Computed values

unsupported (110) nanosheet comprising 2 cationic layers of t-HfO2 (P42/nmc), 3.6 × 3.6 × 5.2 Å cell setting, bare surfaces, lateral lattice parameters relaxed under symmetry constraints, areas from the unrelaxed slab
functional: r2SCAN+rVV10
remark: not checked against measurements; the film left that phase as it relaxed, and what it became depends on the search
slab energy in excess of the bulk crystal divided by the total area of both surfaces: 2.557 J/m²
total energy relative to the bulk m-phase (P21/c): 2202.4 meV per cation
magnitude of the vacuum-level offset between the two faces: 0.00 eV